Calculated properties

an isolated pair of neutral Re and Ir atoms, lowest electronic state found, spin-unrestricted; scalar-relativistic Hartree-Fock (remark: unlike r2SCAN's); net number of unpaired spins at a separation of 1.8 Å 4; net number of unpaired spins at a separation of 2 Å 6